DFT results

At the DFT (r2SCAN) level, tetragonal potassium niobate (KNbO3) (space group P4mm) (uniaxial strain ε = -4.5% along [001]) shows a lowest Γ-point phonon frequency excluding acoustic modes (imaginary reported as negative) of -235.4 cm-1.
At the DFT (PBEsol) level, cubic tungsten iron cobalt silicide (WFeCoSi) (space group F-43m) (lattice fixed to that of NbFeCoSi) shows a density of states within about 0.2 eV of the Fermi energy of 0.999 states/eV per atom, a Fermi-surface average of v_F of 2.378 10⁵ m/s, a spin polarization near the Fermi level of -18.63 % and a largest on-site spin moment of 1.292 μ_B.
According to DFT (PBEsol), monoclinic Ba-Co-Ir-Cu compound Ba2CoIr3Cu2 (space group Pm) has a density of states within about 0.4 eV of the Fermi energy of 0.681 states/eV per atom, a spin polarization near the Fermi level of -19.33 %, a shear modulus (VRH average) of 36.75 GPa, an isotropic Young's modulus in the Voigt–Reuss–Hill (VRH) scheme of 96.85 GPa, a highest zone-center phonon frequency of the computed cell of 268.2 cm-1 and a largest on-site spin moment of 1.395 μ_B.
At the SOGGA level, tetragonal Ta-Ag-Al compound TaAgAl (space group I4mm) shows a ΔE_f of -0.07 eV atom⁻¹.